Compound, Symmetry, Functional, Result
Ba₂Sr₂La₂Cu₆O₁₃, "Fmm2, No. 42", r2SCAN, V/N 14.2 Å³/atom
Mg₂AgAu, "P4/mmm, No. 123", r2SCAN, hyperbolic spectral bandwidth Δ(ħω) 0.00 eV; mean imaginary dielectric constant ε₂ due to interband transitions at wavelengths of 800 to 2500 nm 27